Computed values

Q: What does r2SCAN, from the optical spectrum give for Pb₂YPdO₆ (Cmmm)?
A: The free-carrier plasma energy is 2.16 eV.